Computed values

Si(111) surface with each topmost Si atom bonded to one H atom, etch step (*Si)Si(OH)3 + H2O2(g) → *Si(OH) + Si(OH)4(g) (H2O2 breaking the last Si-Si back bond; once the site has reacted with 2 H2O), 1.15 nm² cell; r2SCAN+rVV10 (remark: may include the relief of strain in an etched pit); zero-point correction to the reaction energy (from the separated reactants to the separated products): 0.02 eV
2×1-reconstructed clean Si(001), reaction SiHCl(g) → SiHCl* (addition to dangling bonds; the Si atom bridges the two sites) at neighbouring atoms of two dimers in one row (bare Ge and bare Ge), 2.36 nm² cell; r2SCAN+rVV10 (remark: a state with two lone dangling bonds may have a lower, spin-polarized form); zero-point correction to the reaction energy (from the separated reactants to the product): 0.11 eV
silanol-terminated SiO2(101) in the α-cristobalite structure, αOH = 4.9 OH/nm² (single silanols only), reaction O-SiPh(OMe)2* + H → O-SiPh(OMe)* + MeOH (ligand's removal by a hydrogen atom; following O-H* + SiPh(OMe)3 → O-SiPh(OMe)2* + MeOH; the grafted Si is bonded to one O of the surface), 1.63 nm² cell; r2SCAN+rVV10; zero-point correction to the reaction energy (from the separated reactants to the separated products): 0.20 eV
F/NH-terminated a-Si3N4 (4.3 F/nm², 4.3 NH/nm²), etch step (*N)3SiF + CHF3(g) → (*N)2SiF2 + *N(CHF2) (CHF3 breaking the Si-N back bond), at the Si that starts bonded to F at 1.58, N at 1.73, N at 1.77 and N at 1.80 Å, whose 1.73 Å bond breaks, 1.16 nm² cell; r2SCAN+rVV10 (remark: its edge-sharing tetrahedra may be unusually reactive; one patch of a glass that a learned potential made; one site of one small amorphous model; the surface is metastable, as it has a lower form); zero-point correction to the reaction energy (from the separated reactants to the product): 0.04 eV
H-passivated Ge(111), reaction SnH4(g) + H* → SnH3* + H2(g) (exchange with a surface group; the two bonds swap partners) at a surface Ge atom, 1.25 nm² cell; r2SCAN+rVV10 (remark: other bonds change too; the product isn't quite the equation's); zero-point correction to the reaction energy (from the separated reactants to the separated products): -0.11 eV